First-principles data

Compound & Symmetry & Method & Bulk modulus [GPa] \\
\hline
cubic Laves phase Rh2Y & - & r2SCAN & 167 \\
L12 Fe3Ge & - & r2SCAN & 167 \\
rhombohedral Pb3K4O8 & R-3m & r2SCAN & 64 \\
monoclinic ScI2Cl & C2/m & r2SCAN+rVV10 & 13 \\